Computed values

## TiP-type HfAs
r2SCAN results
bulk modulus: 135 GPa

## Li2Ca3Si2B12 [I4/mmm, no. 139]
r2SCAN results
shear modulus: 69 GPa
Young's modulus: 167 GPa

## Gd2CH2 [P-3m1, no. 164]
r2SCAN results
density: 7.49 g/cm³
energy above competing phases: 17 meV/atom
cohesive energy: 4.64 eV/atom
states at Fermi level: 0.05 per eV per atom

## SrSO4 [I41/a, no. 88]
an optimally tuned hybrid (PBE-based, with a spin-orbit correction) results
theoretical excess of the least direct gap over the band gap, by the optimally tuned hybrid: 0.20 eV

## AgLuAu2F6 [P-1, no. 2]
r2SCAN results
formation energy: -2.15 eV/atom

## ScNi4Si4 [P4/mmm]
r2SCAN results
theoretical band gap: 0.00 eV

## NbVO5 [P-1, no. 2]
HSE06 results
theoretical least direct gap: 3.22 eV

## Tl2AgAsS4 [I-42m]
r²SCAN+rVV10 results
density: 6.13 g/cm³
energy above competing phases: 21 meV/atom
cohesive energy: 3.18 eV/atom

## Cs13Fe2O5 [P321, no. 150]
PBEsol results
theoretical band gap: 0.00 eV

## LiH2PO4 [Fdd2, no. 43]
HSE06 results
theoretical least direct gap: 7.94 eV

## SrNi5 [P6/mmm, no. 191]
PBEsol+Gutzwiller results
mass enhancement by the Gutzwiller approximation: 1.60
electronic heat capacity coefficient γ by the Gutzwiller approximation, per formula unit: 26.8 mJ/(mol K²)
root-mean-square local moment along one axis by the Gutzwiller approximation, on the most magnetic site: 1.39 μB

## Ra2LaReO6 [Ima2, no. 46]
HSE06 results
remark: the magnetic order is undecided
magnetic moment: 0.00 μB/atom

## Ba2CuAuAs2 [P-3m1, no. 164]
HSE06 results
magnetic moment: 0.00 μB/atom

## CaPdSi3 [I4mm, no. 107]
r2SCAN results
magnetic moment: 0.00 μB/atom

## FeCoBeP [P4/nmm, no. 129]
PBE results
volume: 9.3 Å³/atom

## BaCuBS3 [P21/c, no. 14]
r2SCAN results
formation energy: -1.10 eV/atom

## BaMn2GeAs [P4/mmm, no. 123]
r2SCAN results
density: 5.77 g/cm³
energy above competing phases: 27 meV/atom
cohesive energy: 3.76 eV/atom
states at Fermi level: 0.09 per eV per atom

## Cs5BaAs2I [Cccm]
PBE results
volume: 54.4 Å³/atom

## Cu2PO4 [I-42m, no. 121]
vdW-DF3-opt2 results
remark: the magnetic order is undecided
largest atomic moment: 0.36 μB
magnetisation: 0.14 T
size of the spin polarisation at Fermi level: 88 %
lead of parallel spins over the best other order: 4.7 meV per magnetic atom

## Na4Mo5O16 [I4/mmm, no. 139]
r2SCAN results
volume: 12.1 Å³/atom

## ottemannite Sn2S3, gap: HSE06, wavelength: 589, thickness: 500
r²SCAN+rVV10 with independent particles and HSE06's gap, where absorption reaches 1 per μm results
remark: by direct transitions alone, 0.15 eV above the indirect gap
photon energy at which absorption reaches 1 per μm: 1.39 eV

## EuAu2Al2 [I4/mmm, no. 139]
r2SCAN results
volume: 21.0 Å³/atom

## Gd3Pd4 [R-3, no. 148]
r2SCAN results
remark: the magnetic order is undecided
largest atomic moment: 7.05 μB
size of the spin polarisation at Fermi level: 0.0 %

## ZrPtBe2 [Fm-3m, no. 225]
r2SCAN results
magnetic moment: 0.00 μB/atom